DFT results

Q: What does PBEsol+DMFT give for orthorhombic TiW2TaSi4 in Pmm2?
A: The largest lasting moment of a d shell in the paramagnet is 0.053 μB, the largest instantaneous moment of a d shell is 1.608 μB and the mass enhancement of the quasiparticles is 1.027.

Q: What does PBEsol+DMFT give for tetragonal Ti2WMn3 in P4/mmm?
A: The largest lasting moment of a d shell in the paramagnet is 0.482 μB, the largest instantaneous moment of a d shell is 1.966 μB and the mass enhancement of the quasiparticles is 1.404.

Q: What does PBEsol+DMFT give for orthorhombic Ta3Co4Cu in Pmmm?
A: The largest lasting moment of a d shell in the paramagnet is 0.489 μB, the largest instantaneous moment of a d shell is 1.507 μB and the mass enhancement of the quasiparticles is 1.380.

Q: What does PBEsol+DMFT give for tetragonal TiCoNi2 in P4/mmm (-2% (001) biaxial strain)?
A: The largest lasting moment of a d shell in the paramagnet is 0.270 μB, the largest instantaneous moment of a d shell is 1.613 μB and the mass enhancement of the quasiparticles is 1.533.

Task: estimate the PBEsol+DMFT result for SrCoCuGe2 in I-4m2 (on the lattice of SrPdCuGe2).
Answer: largest lasting moment of a d shell in the paramagnet 0.737 μB, largest instantaneous moment of a d shell 1.540 μB and mass enhancement of the quasiparticles 1.893

Q: What does PBEsol+DMFT give for trigonal Zr3CrAl2C2 in P-3m1 (lattice parameters set to Zr3NbAl2C2 values)?
A: The largest lasting moment of a d shell in the paramagnet is 0.619 μB, the largest instantaneous moment of a d shell is 2.083 μB and the mass enhancement of the quasiparticles is 1.295.

Task: estimate the PBEsol+DMFT result for orthorhombic Co2N in Pnnm.
Answer: largest lasting moment of a d shell in the paramagnet 0.290 μB, largest instantaneous moment of a d shell 1.540 μB and mass enhancement of the quasiparticles 1.631

Q: What does PBEsol+DMFT give for monoclinic Fe2CoNiB4 in Pm (Amm2 ordering)?
A: The largest lasting moment of a d shell in the paramagnet is 0.657 μB, the largest instantaneous moment of a d shell is 1.801 μB and the mass enhancement of the quasiparticles is 2.173.

Q: What does PBEsol+DMFT give for cubic NiZnAs in F-43m?
A: The largest lasting moment of a d shell in the paramagnet is 0.049 μB, the largest instantaneous moment of a d shell is 0.945 μB and the mass enhancement of the quasiparticles is 1.168.

Task: estimate the PBEsol+DMFT result for hexagonal V2CrN in P63/mmc.
Answer: largest lasting moment of a d shell in the paramagnet 1.154 μB, largest instantaneous moment of a d shell 2.462 μB and mass enhancement of the quasiparticles 1.734

Task: estimate the PBEsol+DMFT result for monoclinic RuBi2O6 in C2/m (+1.6% (100) biaxial strain).
Answer: largest lasting moment of a d shell in the paramagnet 0.310 μB, largest instantaneous moment of a d shell 1.686 μB and mass enhancement of the quasiparticles 1.266

Q: What does PBEsol+DMFT give for cubic CuVO3 in Im-3?
A: The largest lasting moment of a d shell in the paramagnet is 0.646 μB, the largest instantaneous moment of a d shell is 1.533 μB and the mass enhancement of the quasiparticles is 3.192.